Q: What does r2SCAN meta-GGA give for GaFe5Ge2 (space group I4/mmm)?
A: The bulk modulus is 134 GPa.

Task: estimate the r2SCAN meta-GGA result for Ir2SrP2 (space group P3221).
Answer: bulk modulus 143 GPa

Task: estimate the r2SCAN meta-GGA result for Ga12PdDy4 (space group Im-3m).
Answer: bulk modulus 88 GPa

Q: What does r2SCAN+rVV10 give for Nb2Te3 (space group C2/m)?
A: The bulk modulus is 56 GPa.

Q: What does r2SCAN meta-GGA give for Sn3Zn2O8 (space group P63mc)?
A: The bulk modulus is 141 GPa.

Task: estimate the r2SCAN+rVV10 result for LuHCl (space group R-3m).
Answer: bulk modulus 40 GPa

Task: estimate the r2SCAN meta-GGA result for Fe3Rh4Cu (space group R-3m).
Answer: bulk modulus 216 GPa

Task: estimate the r2SCAN meta-GGA result for Sc3Cu8In (space group P3m1).
Answer: bulk modulus 120 GPa

Task: estimate the r2SCAN meta-GGA result for Pd6Ba2SiB (space group R-3m).
Answer: bulk modulus 102 GPa

Q: What does r2SCAN meta-GGA give for NpCuO4 (space group P21/c)?
A: The bulk modulus is 117 GPa.

Q: What does r2SCAN meta-GGA give for Ni3Zn2Sb (space group P-3m1)?
A: The bulk modulus is 153 GPa.

Task: estimate the r2SCAN meta-GGA result for Ga2CuY (space group Cmmm).
Answer: bulk modulus 95 GPa

Task: estimate the r2SCAN meta-GGA result for Ti2HfMg3N6 (space group C2/m).
Answer: bulk modulus 209 GPa

Task: estimate the r2SCAN meta-GGA result for Ti4CoAu (space group P4/mmm).
Answer: bulk modulus 144 GPa

Q: What does r2SCAN meta-GGA give for Zr3HfSi2 (space group Fmm2)?
A: The bulk modulus is 136 GPa.

Task: estimate the r2SCAN meta-GGA result for AgPd2Mg8 (space group C2/m).
Answer: bulk modulus 58 GPa

Q: What does r2SCAN meta-GGA give for Co3Mn2Ge (space group Cmmm)?
A: The bulk modulus is 178 GPa.

Q: What does r2SCAN+rVV10 give for Cu2AgRbCl4 (space group I222)?
A: The bulk modulus is 18 GPa.

Task: estimate the r2SCAN meta-GGA result for Al3AuLa3 (space group C2/m).
Answer: bulk modulus 50 GPa

Q: What does r2SCAN meta-GGA give for SrLiGe2 (space group Pnma)?
A: The bulk modulus is 43 GPa.

Q: What does r2SCAN+rVV10 give for BiAgCa (space group P63/mmc)?
A: The bulk modulus is 46 GPa.

Q: What does r2SCAN meta-GGA give for RuFeTi2 (space group Fm-3m)?
A: The bulk modulus is 216 GPa.

Task: estimate the r2SCAN meta-GGA result for Au2CaSb (space group Pmmm).
Answer: bulk modulus 64 GPa

Task: estimate the r2SCAN meta-GGA result for IrCoCuS4 (space group Imma).
Answer: bulk modulus 124 GPa